DFT results

FePdB₂ [Pmc2₁], cell parameters taken from FeCoB₂; r²SCAN; computed E_gap: 0.0 eV
TaNbP₂ [Imm2], [010] axis strained uniaxially by +4.5%; HSE; computed E_gap: 0.0 eV
Li3Sb [Fm-3m]; GGA-PBE; computed E_gap: 0.7 eV; vs experimental value: band gap = 1.25 eV (β)
cubic BaTiO3 [Pm-3m], +2.4% biaxial strain in the (001) plane; GW (G0W0 from LDA); computed E_gap: 2.9 eV; vs experimental value: unstrained BaTiO3 (Pm-3m): band gap = 3.41 eV (thermal gap from high-temperature equilibrium conductivity (above 600 C), conductivity minimum vs PO2)
Sr₂SnZrS₂O₄ [I4/m]; HSE06@PBE; computed E_gap: 4.3 eV
YSc₂InN₄ [I4/mmm], [100] axis strained uniaxially by +0.75%; GGA-PBEsol; computed E_gap: 0.6 eV
MnCoNi4Al4 [P4mm]; GGA-PBEsol; computed E_gap: 0.0 eV
MoSSe, isolated sheet; GGA-PBE; computed E_gap: 1.6 eV